{"formula": "BaMgSe2", "sg": "#194", "xc": "HSE12+SOC", "lowest zone-center optical phonon frequency (negative if imaginary) [cm⁻¹]": 47.28}
{"formula": "Mg3CdZn2Se6", "sg": "P1", "xc": "DFT (r2SCAN)", "total (electronic + ionic) dielectric constant": 8.1}
{"formula": "MnNb2O6 (manganese(II) niobate)", "sg": "#12", "xc": "DFT (r2SCAN)", "theoretical density [g cm⁻³]": 4.911, "mean NN distance [Å]": 1.881, "unit-cell edge length a [Å]": 9.890, "b-axis lattice constant [Å]": 3.767, "average of the 4 shortest interatomic distances from the Nb site [Å]": 1.901, "lab value": "MnNb2O6 (manganocolumbite, Pbcn): density = 5.28 g/cm³"}
{"formula": "Ca2YN2", "sg": "C2/m", "xc": "PET-OMat-S (machine-learned potential)", "max. Γ phonon freq. (computed cell) [cm⁻¹]": 509.7}
{"formula": "ordered MoS0.5Se1.5", "sg": "#12", "case": "constrained to the Zr2SSe3 lattice", "xc": "HSE03", "theoretical Eg [eV]": 0.00}
{"formula": "LiCuZn2", "sg": "#194", "xc": "DFT (r2SCAN)", "volume [Å3/atom]": 14.5}
{"formula": "ScCu2GaO4", "sg": "#164", "xc": "hybrid DFT (HSE06)", "theoretical Eg^dir [eV]": 3.657}
{"formula": "MgPb5SSe5", "sg": "#10", "case": "(001)-plane biaxial strain: +1.5%", "xc": "PET-OMat-S (machine-learned potential)", "volume [Å3/atom]": 28.4}
{"formula": "Zr2PdSi2", "sg": "#71", "xc": "mBEEF", "volume [Å3/atom]": 16.7}
{"formula": "ScMgAl", "sg": "#74", "xc": "optB88-vdW", "E_f [eV/atom]": -0.22}
{"formula": "Cs2NaLiSe2", "sg": "P-4m2", "xc": "DFT (PBEsol)", "single-crystal elastic constant C13 [GPa]": 15.26, "single-crystal elastic constant C33 [GPa]": 29.99, "single-crystal elastic constant C44 [GPa]": 8.41, "Poisson's ratio νH in the Hill approximation": 0.284, "longitudinal sound velocity vl (polycrystalline) [km s⁻¹]": 2.899, "polycrystalline transverse sound velocity [km s⁻¹]": 1.592}
{"formula": "K2AcYSe4", "sg": "#10", "xc": "DFT (PBEsol)", "bulk modulus B0 [GPa]": 35}